First-principles data

Within r2SCAN, MgCuAl (No. 38) is found to have a R at λ = 450 nm of 73 %, a R at λ = 550 nm of 74 %, a R at λ = 633 nm of 75 % and a R at λ = 650 nm of 74 %.
Within r2SCAN, Zr4Pd2N (Fd-3m) is found to have an interband imaginary permittivity ε″ at 3 eV of 15 and an interband imaginary permittivity ε″ at 5 eV of 9.1.
Ru$_2$Zn$_3$Sn$_2$ (No. 62) was studied in r2SCAN, where its unscreened plasma frequency equals 3.69 eV, its Fermi velocity v$_F$ (rms) equals 5.78 ×10⁵ m/s, its ρλ equals 21.4 ×10⁻¹⁶ Ω m², its min. plasma freq. equals 1.67 eV, its plasma frequency along the direction where it is highest equals 5.62 eV and its resistivity–mean free path product along the best axis equals 9.34 ×10⁻¹⁶ Ω m².
HfNb$_3$Fe$_8$ (No. 156) was studied in r2SCAN, where its Hf magnetic moment equals -0.45 μB.
Mg$_2$InVO$_6$ (No. 146) was studied in r2SCAN, where its effective mass of conduction electrons within the a–b plane equals 2.5 m_0 and its electron effective mass m$_e$* along the c direction equals 4.1 m_0.
Within r2SCAN, AuInS$_2$ (No. 194) is found to have a shear elastic modulus of 17.3 GPa, a modulus of elasticity in tension of 47.9 GPa, a ν of 0.38, a density of 6.55 g/cm³, a K of 58.8 GPa and a universal anisotropy index A^U of 6.8.
monoclinic CeTaO$_4$ (No. 14) was studied in r²SCAN+U, where its Ce magnetic moment equals 0.94 μB.
CuAsS$_2$ (No. 62) was studied in HSE06, where its calculated E$_g$ equals 1.2 eV.
Ni$_5$Pt$_2$Cu$_2$ (No. 12) was studied in r2SCAN, where its distance between the nearest nickel and copper atoms equals 2.48 Å, its d$_{NN}$(Ni–Ni) equals 2.50 Å and its distance between the nearest nickel and platinum atoms equals 2.54 Å.
BaMnO$_3$ (No. 185) was studied in r²SCAN+U, where its electron DOS effective mass equals 6.6 m_0, its effective conduction band density of states (300 K) equals 4.2e+20 cm⁻³, its energy separation to the next conduction band of the same spin equals 0.00 eV, its hole effective mass equals 4.3 m_0, its m*$_{DOS}$,h equals 4.6 m_0 and its effective density of states in the valence band at 300 K equals 2.5e+20 cm⁻³.
Within r2SCAN, TiTa3C2As2 (P3m1) is found to have a DOS at the Fermi level (SOC included) of 0.25 per eV per atom.
Within r2SCAN, CoNi4Al5 (P4/mmm) is found to have a volume-specific absorption cross-section σ$_{abs}$/V of a small sphere in H₂O (400–700 nm) of 20 μm²/μm³ and a volume-specific absorption cross-section σ$_{abs}$/V of a small sphere in H₂O (700–1350 nm) of 9.1 μm²/μm³.
SrRhIr$_2$Ga$_4$ (No. 166) was studied in r2SCAN, where its shear elastic modulus equals 55.7 GPa, its modulus of elasticity in tension equals 142 GPa, its ν equals 0.28, its density equals 10 g/cm³, its K equals 100 GPa and its universal anisotropy index A^U equals 1.2.
Within r2SCAN, Cu$_3$Se$_2$ (No. 160) is found to have a reflection dip wavelength λ$_{dip}$ of 700 nm and a dip reflectance of 6 %.
Within r²SCAN+rVV10, Sb5Se (Imm2) is found to have an optical dielectric constant (real part, 633 nm) of -29 and a dielectric loss factor ε″ at 633 nm wavelength of 26.
Within r²SCAN shifted to the HSE06 gap + spin-orbit coupling, CaAtBr (No. 12) is found to have a refractive index in the long-wavelength limit of 1.96, an electronic contribution to the dielectric constant of 3.83, a refractive index n (λ = 589 nm) of 2.03, a long-wavelength birefringence of 0.032, an optical anisotropy Δn (589 nm) of 0.041 and an Abbe number of 19.